First-principles data

r2SCAN+rVV10 run on monoclinic (P21/c) HfO2 with Gd on 6.25% of the cation sites and compensating vacancies on 1.56% of the O sites, clamped to the polar phase's (001) plane at +1% biaxial strain, in its own lowest orientation, one quasi-random Hf30Gd2O63 cell finished: mean Born effective charge on Gd atoms = 3.93 e, mean Born effective charge on Hf atoms = 5.10 e, mean Born effective charge on O atoms = -2.55 e